Calculated properties

Crystal	Space group	Case	Functional	Remark	Result
Zr3NbC4	Cmmm	H_i^{×} defect, 32-atom cell	DFT (LDA)	-	DOS within ~0.4 eV of E_F 0.263 states/eV per atom
Sn2TiTe5Se	Cm	-	DFT (LDA)	-	DOS within ~0.4 eV of E_F 0.698 states/eV per atom
YCu2Ga2	P4/nmm	-	DFT-r2SCAN	-	DOS within ~0.4 eV of E_F 0.432 states/eV per atom
Sc2AsSb	P6_3/mmc	Te_Sb defect, 1 in 8	DFT-r2SCAN	doubtful	DOS within ~0.4 eV of E_F 0.284 states/eV per atom
SnGe	P-1	Sb_Sn defect (site 2 of 3), 1 in 12	DFT-HSE06	-	DOS within ~0.4 eV of E_F 0.157 states/eV per atom
YAuSi	P31m	-	DFT-r2SCAN	-	DOS within ~0.4 eV of E_F 0.182 states/eV per atom
TaVMn2Ir2Al2	P-4m2	neutral Mn-on-V antisite, 32-atom cell	SCAN+rVV10	-	DOS within ~0.4 eV of E_F 0.161 states/eV per atom; spin polarisation in the vicinity of the Fermi level 61.08 %; cell spin magnetic moment 1.991 μ_B; maximum atom-resolved spin moment 3.157 μ_B
Sc6Ag5Cu	Immm	neutral O interstitial, 24-atom cell	HSEsol	-	DOS within ~0.4 eV of E_F 0.540 states/eV per atom
Fe2PtPdSi2	P4mm	-	DFT-HSE06	-	DOS within ~0.4 eV of E_F 0.307 states/eV per atom; spin polarisation in the vicinity of the Fermi level -22.21 %; maximum atom-resolved spin moment 2.618 μ_B
ZrZnGa2	P4/mmm	V_Zr^{×} defect, 32-atom cell	DFT-r2SCAN	-	DOS within ~0.4 eV of E_F 0.290 states/eV per atom
Mo2Co2Ni3Si8	R3m	As_Si defect (site 6 of 8), 1 in 24	HISS	-	DOS within ~0.4 eV of E_F 0.284 states/eV per atom
ZrTiV2N4	R-3m	P_N defect (next to 3 Ti and 3 Zr), 12.5% P	OFR2	-	DOS within ~0.4 eV of E_F 0.638 states/eV per atom
TiNi2Cu	P4/mmm	neutral Ni-on-Cu antisite, 32-atom cell	r2SCAN+rVV10	-	DOS within ~0.4 eV of E_F 0.440 states/eV per atom
La2ZnIn	P4/mmm	-	DFT-HSE06	-	DOS within ~0.4 eV of E_F 0.681 states/eV per atom
NbRuGe	P-6m2	Ru_Nb^{×} defect, 36-atom cell	DFT-PBEsol	-	DOS within ~0.4 eV of E_F 0.532 states/eV per atom
Y3ScIr4	P4/mmm	-	DFT-PBEsol	-	DOS within ~0.4 eV of E_F 0.393 states/eV per atom
Ti2Ni3Si4	P-3m1	Hf_Ti defect, 1 in 8	MS0	-	DOS within ~0.4 eV of E_F 0.411 states/eV per atom
Ag8CuIn3	P3m1	V_Ag^{×} defect (site 6 of 8), 48-atom cell	SG4	doubtful: the cells may differ in a second way, such as a distortion that only some of them made, so their differences needn't come from the stated change	DOS within ~0.4 eV of E_F 0.307 states/eV per atom
La6YS8	I4/mmm	neutral S vacancy (5-fold site), 30-atom cell	r2SCAN+D3(BJ)-ATM	-	DOS within ~0.4 eV of E_F 0.479 states/eV per atom
Sr4Bi2Sb	I-42d	-	r2SCAN+SOC	-	DOS within ~0.4 eV of E_F 0.592 states/eV per atom
La2PdCu3Al4	C222	-	optB86b-vdW	-	DOS within ~0.4 eV of E_F 0.669 states/eV per atom
Nb4GaSb2	I4/mcm	-	DFT-PBEsol	-	DOS within ~0.4 eV of E_F 0.480 states/eV per atom; Hill-averaged shear modulus G_H 80.96 GPa; Hill-averaged Young's modulus 202.8 GPa; C11 219.6 GPa; C12 93.52 GPa; C13 76.53 GPa
CaRhGe3	I4mm	Cd_Ca defect, 1 in 5	DFT-HSE06	-	DOS within ~0.4 eV of E_F 0.307 states/eV per atom
Ba4PdZn3	Pmm2	In_Zn defect (site 3 of 3), 1 in 12	DFT-HSE06	-	DOS within ~0.4 eV of E_F 0.712 states/eV per atom